Task: estimate the PBEsol result for Si-substituted rutile TiO2 (1 Si_Ti per 8-f.u. cell) (single-domain (110)-oriented film, pseudomorphic on MoO2, Cm symmetry, axes of the ideal rutile cell with a ≤ b, at 0 K and constant strain) (remark: the same calculation in r2SCAN+rVV10 missed its lab check; for one orientation of the dopants; the cell is polar, so this may be a frozen ferroelectric's response; undoped rutile TiO2 comes out much too soft).
Answer: lowest principal static permittivity 39.3, middle principal static permittivity 75.0 and highest principal static permittivity 85.6

Q: What does r2SCAN on r2SCAN+rVV10 geometries give for a substrate-free HfO2 film 16 cation layers thick, cut parallel to the (-101) plane of the monoclinic P21/c crystal (clean surface) (remark: not checked against measurements)?
A: The surface energy (mean of both faces) is 1.61 J/m2, the energy relative to the bulk monoclinic (P21/c) phase is 218.3 meV per cation and the magnitude of the difference between its faces' vacuum levels is 0.00 eV.

Q: What does r2SCAN give for single-layer SnS with the SnS structure (ε_xx = ε_yy = +4%, geometry optimized from a polar structure) (remark: not checked against measurements)?
A: The valence band maximum relative to the vacuum above is -5.188 eV and the conduction band minimum relative to the vacuum above is -3.048 eV.

Task: estimate the HSE06 result for N on O's site in a stack of amorphous HfO2 and amorphous SiO2 between TiN(001) electrodes with 1.7 more O per nm² (distance 2.0 Å to the electrode's outermost atomic plane, interface 1 with amorphous HfO2, bonds to 2 Hf + 1 Ti, 8.6×10¹³ cm⁻²) (remark: one site in one model).
Answer: number of Bader electrons that the electrode gains from the defect -0.35 and Bader charge of the N atom -1.62 e

Task: estimate the a mean-field microkinetic model on RPBE//rev-vdW-DF2 (worse than guessing on published processes) result for thermal ALD of CoSi on Co/Si-terminated CoSi(100) from CoH(PF3)4, then SiH2Cl2 (doses: 10 Pa for 2 s then 100 Pa for 10 s, with 5 s purges) (remark: this model missed its lab check; growth from the precursor alone may be false; no growth of CoSi; that may be false, as this functional puts deposition too far uphill).
Answer: net Co growth per cycle (100 °C) 0.00 atoms/nm², net Si growth per cycle (100 °C) 0.00 atoms/nm², net Co growth per cycle (200 °C) 0.00 atoms/nm², net Si growth per cycle (200 °C) 0.00 atoms/nm², net Co growth per cycle (300 °C) 0.00 atoms/nm² and net Si growth per cycle (300 °C) 0.00 atoms/nm²

Task: estimate the LDA result for tetragonal (P42/nmc) Hf0.5Zr0.5O2 doped with 12.5 at.% Ti (cation basis) (epitaxial constraint: polar phase (111), biaxial strain 0%, orientation of lowest energy for this phase, 1 SQS, Hf14Zr14Ti4O64) (remark: not checked against measurements; the tetragonal cell is distorted, and is tetragonal only on average).
Answer: calculated band gap (counting any defect levels) 3.15 eV

Task: estimate the r2SCAN+rVV10//rev-vdW-DF2 result for the reaction WHO2Cl* + H* → WO2Cl* + H2* on W(110) (remark: this method puts whole depositions too far uphill).
Answer: reaction energy (each species adsorbed separately) 0.59 eV

Q: What does HSE06 ΔSCF on r2SCAN geometries give for Zn on Hf's site in HfSiO4 (space group I41/amd) (charge -2, atom: Si with 4 O at 1.60 to 1.64 Å, 3.0 Å from the defect) (remark: such values missed their lab check; the frozen core may make Si's shifts 10 to 20% too large)?
A: The core-level Si 2p binding-energy shift (relative to the perfect crystal) is -1.00 eV.